First-principles data

formula	symmetry	case	functional	γ_surf [J/m²]
Heusler SnMnRu₂ (100)	-	a half layer of Ru termination above MnSn	r2SCAN meta-GGA	2.45
TiZr₃N₄ (0001)	R3̄m, no. 166	a half layer of Ti termination above N	r2SCAN meta-GGA	2.80
olivine Mg₂SiO₄ (100)	-	Mg termination above 2 O	r2SCAN meta-GGA	1.21
Cd₂PtBa (100)	Cmcm, no. 63	Cd2PtBa termination above Cd2PtBa	r2SCAN meta-GGA	0.77
Rh₃Ni₂La (0001)	P6/mmm, no. 191	a half layer of LaNi₂ termination above 3 Rh	r2SCAN meta-GGA	2.26
ZnLi₂SiO₄ (120)	Pmn2₁, no. 31	Li termination above O, Zn, a half layer of O and LiO	r2SCAN meta-GGA	0.79
NdCsTe₂ (0001)	R3̄m, no. 166	a half layer of Cs termination above Te	r²SCAN+rVV10	0.44
Lu₂CaO₄ (100)	Pnma, no. 62	Ca termination above O	r2SCAN meta-GGA	1.22